Calculated properties

Within HSE06-D3(BJ) on r2SCAN+rVV10 geometries, an antiparallel bilayer of MgCl2 on GaS sliding from AbbA BaC to AbbA CbA stacking (sites lettered from the bottom, anions in capitals, strained to a common lattice) (remark: not checked against measurements) is found to have a change in the electrostatic potential step (vacuum above minus below) of 15.4 mV and a switchable 2D polarization (half the magnitude of the change in the vertical dipole per area) of 0.068 pC/m.
Within HSE06-D3(BJ) on r2SCAN+rVV10 geometries, a bilayer of ZrSSe (S-Zr-Se from the bottom) sliding from AbC AbC to AbC BcA stacking (stacking notation starts at the bottom, capitals mark anions) (remark: not checked against measurements) is found to have a change in the electrostatic potential step (vacuum above minus below) of -50.8 mV and a switchable 2D polarization (half the magnitude of the change in the vertical dipole per area) of 0.225 pC/m.